First-principles data

We ran r2SCAN+U on Fe₅O₆ (space group Cmc2₁) and found that its bulk modulus is 179 GPa.
We ran r²SCAN on Co₃YO₆ (space group C2/m) and found that its volume per atom is 10.7 Å^3/atom.
When NOF (space group P212121) is calculated with BSE on r2SCAN, the X-ray linear dichroism (XLD) at the oxygen K edge is 7.04 Mb and the E_CBM − E_peak for the first O K-edge XANES peak (BSE) is 8.8 eV.
When LiSi₂BP₄ (space group I-4) is calculated with HSE06, the enthalpy of formation is -0.26 eV per atom.
When InCo₂Sc (space group Fm-3m) is calculated with r²SCAN, the bulk modulus is 101 GPa.
We ran HSE06 on TiO₂-OI and found that its magnetic moment is 0.00 μB/atom.
When Hf₃LiB₈ (space group P6/mmm) is calculated with r²SCAN, the calculated electronic band gap is 0.00 eV.
When SF₇B(001) surface (space group I-4) is calculated with r2SCAN+rVV10 (remark: perhaps lowered by a distortion), the γ_surf is 0.11 J m⁻².
We ran r2SCAN+U on Pd₃Ni₅O₁₂ (space group R3) and found that its calculated electronic band gap is 0.82 eV.
We ran r²SCAN on VNaO₃ (space group R3c) and found that its ε∞ (r2SCAN) is 5.10.
We ran linear response in r2SCAN on BiSn₅Rh₆ (space group P-6) and found that its e-ph coupling parameter λ from the r²SCAN meta-GGA is 0.25.
When Pt₃RhW₂ (space group C2) is calculated with the bands' velocities (r2SCAN, with PBEsol's spin-orbit correction), the bare plasma frequency from the r2SCAN functional, after any correction for spin-orbit effects is 5.81 eV.
When the (10-11) surface of K2Mg2Zn15 (space group R-3m) is calculated with r²SCAN, the γ_surf is 0.55 J m⁻².
We ran r²SCAN on the (120) surface of GdAlO3 perovskite (space group Pnma) and found that its γ_surf is 1.73 J m⁻².
We ran r²SCAN on In₅Pt₃Cs₉ (space group P-6m2) and found that its enthalpy of formation is -0.28 eV per atom.
When Cu (space group Fm-3m) is calculated with r²SCAN, the λ⟨ω²⟩ is 55 meV² and the α²F-weighted log-average phonon energy from r2SCAN, including any correction for SOC is 18.7 meV.
When Al₃AgTl₂Si₃O₁₂ (space group Cc) is calculated with DD-RSH-CAM with spin-orbit coupling, the calculated DD-RSH-CAM direct–fundamental gap difference Eg,dir − Eg is 0.01 eV.
We ran HSE06 on GaOCl (space group Pbca) and found that its calculated direct gap Eg^dir is 4.35 eV, its density ρ is 3.00 g/cm3 and its energy relative to the most stable decomposition products is -28 meV atom⁻¹.
We ran r²SCAN on EuZnIn (space group Pnma) and found that its shear modulus μ is 30 GPa and its modulus of elasticity in tension is 73 GPa.
We ran r²SCAN on Sn₄ZnPr₂ (space group Pnma) and found that its enthalpy of formation is -0.61 eV per atom.
We ran derived from AMSET without the carriers' screening of phonons (r2SCAN's bands fitted to HSE06's, with spin-orbit coupling), and from the phonons' Boltzmann equation (r2SCAN) on InAuZn₂Te₄ (space group I-42m) (temperature: 600, bands: hse06, carriers: holes, doping: 19) and found that its peak p-type ZT at 600 K with the lattice thermal conductivity scaled from 300 K is 1.11.
When TaTlO₃F₂ (space group Cc) is calculated with HSE06, the magnetic moment is 0.00 μB/atom.
We ran r2SCAN+U on AlCuLa₂O₆ (space group R-3) and found that its enthalpy of formation is -2.94 eV per atom.
When InZnHgAgSeS₃ (space group P222₁) is calculated with r²SCAN, the calculated electronic band gap is 0.68 eV.